1. VPdTe4 (vanadium palladium telluride) (Cm, monoclinic): BEEF-vdW magnetization M 0.17 μ_B/atom
2. TiFe4In (F-43m), +2.4% biaxial strain in the (111) plane: DFT-LDA (remark: doubtful) magnetization M 0.94 μ_B/atom